{"compound": "α-cristobalite SiO2(101) with a surface F concentration of 4.9 × 10¹⁴ atoms/cm²", "system": "etch step (*O)3SiF + HF(g) + H2O(g) → (*O)2SiF2 + *OH + H2O(g) (HF breaking the Si-O back bond, with H2O as the proton's relay), simulation cell of 1.63 nm²", "method": "HSE06-D3(BJ)//r²SCAN+rVV10 with a ωB97M-V cluster correction", "remark": "not checked against measurements", "simultaneous adsorption energy of both reactant molecules (below zero when bound) [eV]": -0.79, "reaction energy ΔEr (free reactants → free products) [eV]": 0.15, "final-state energy relative to the separated reactants (products still adsorbed) [eV]": -0.43}
{"compound": "Si(100)-(2×1), with one F on each dimer atom", "system": "etch step (*Si)2(*SiF)SiF + H2O(g) + H2O(g) → (*Si)2(*SiF)Si(OH) + HF(g) + H2O(g) (H2O replacing F, with a second H2O as the proton's relay), 1.18 nm² cell", "method": "RPBE//r²SCAN+rVV10", "remark": "not checked against measurements", "simultaneous adsorption energy of both reactant molecules (below zero when bound) [eV]": -0.12, "reaction energy ΔEr (free reactants → free products) [eV]": 0.34, "final-state energy relative to the separated reactants (products still adsorbed) [eV]": 0.12, "E_des (both gaseous products together) [eV]": 0.21}
{"compound": "(0001) face of beta-Si3N4 carrying 6.0 NH2 and 6.0 NH groups per square nanometer", "system": "etch step (*N)2(*NH)Hf(NH2) + HF(g) + H2O(g) → (*N)2(*NH)HfF + H2O(g) + NH3(g) (HF replacing NH2, with H2O as the proton's relay; Hf in place of the reacting Si atom; the site also has a dative bond to *NH), simulation cell of 1.50 nm²", "method": "r²SCAN+rVV10", "remark": "not checked against measurements; a lower adsorbed state, with the proton already passed, may exist", "simultaneous adsorption energy of both reactant molecules (below zero when bound) [eV]": -1.28}